Computed values

According to PBE-D4, AlPO4 (framework type CHA) with Cd and a charge-balancing H⁺ has a binding of NH3 of 141 kJ/mol, a binding of H2O of 78.3 kJ/mol, a binding of PH3 of 84.5 kJ/mol and a largest sphere that passes of 2.9 Å.
According to the DFT code (rVV10), Si-substituted ATO-type GaPO4 in the H form has a binding of NH3 of 144 kJ/mol, a binding of H2O of 86.2 kJ/mol, a binding of PH3 of 66.7 kJ/mol and a largest sphere that passes of 4.1 Å.
According to PBE-D3, Si-substituted ATO-type AlAsO4 in the H form has a binding of NH3 of 135 kJ/mol, a binding of PH3 of 67.7 kJ/mol, a density of 2.50 g/cm³ and a largest sphere that passes of 4.3 Å.
At the DFT code (rVV10) level, H-form Si-substituted ATS-type BPO4 shows a binding of NH3 of 140 kJ/mol, a binding of H2O of 62.7 kJ/mol, a binding of PH3 of 55.6 kJ/mol and a largest sphere that passes of 5.2 Å.